First-principles data

| crystal | space group | system | method | remark | result |
|---|---|---|---|---|---|
| monoclinic ZrO2 | - | Re substitutional on Zr | HSE06 | - | distance from the Re atom to its nearest neighbour, O (charge +3) 1.80 Å; displacement of the Re atom from the lattice site (charge +3) 0.04 Å; distance from the Re atom to its nearest neighbour, O (charge +2) 1.84 Å; displacement of the Re atom from the lattice site (charge +2) 0.05 Å; distance from the Re atom to its nearest neighbour, O (charge +1) 1.95 Å; displacement of the Re atom from the lattice site (charge +1) 0.05 Å |
| normal spinel MgAl2O4 | - | Re substitutional on Mg | r²SCAN | this charge state isn't settled | distance from the Re atom to its nearest neighbour, O (charge +1) 2.00 Å; displacement of the Re atom from the lattice site (charge +1) 0.01 Å; distance from the Re atom to its nearest neighbour, O (charge 0) 2.08 Å; displacement of the Re atom from the lattice site (charge 0) 0.01 Å; distance from the Re atom to its nearest neighbour, O (charge -1) 1.94 Å; displacement of the Re atom from the lattice site (charge -1) 0.49 Å |
| α-Al2O3 | R-3c | Re on Al's site | HSE06 | - | distance from the Re atom to its nearest neighbour, O (charge -2) 2.14 Å; displacement of the Re atom from the lattice site (charge -2) 0.15 Å |